{"compound": "GaS/Ga2Te3 heterobilayer with polar α-In2Se3-type Ga2Te3", "system": "2×2 on √3×√3 cells, rotated by 30°, the polar layer strained to fit, as the polar layer's dipole switches from away from GaS to toward it", "method": "optB86b-vdW", "remark": "not checked against measurements; sensitive to the choice of valence shells", "area-normalized energy change [meV Å⁻²]": 0.61}